Simulation summary

AlAsGa2N2 (space group Imm2, #44) / vdW-DF-cx (remark: doubtful: it includes the strain energy of another functional's geometry) / ΔHf: -0.49 eV atom⁻¹